We ran DFT-r2SCAN on AmAt2·2H2O (C2/c) and found that its VB1–VB2 splitting in the spin channel of the VBM is 0.00 eV and its energy offset to the valence-band maximum of the other spin channel is 1.72 eV. When Fe4GeO8 (C2/m) is calculated with r²SCAN+U, the VB1–VB2 splitting in the spin channel of the VBM is 0.00 eV.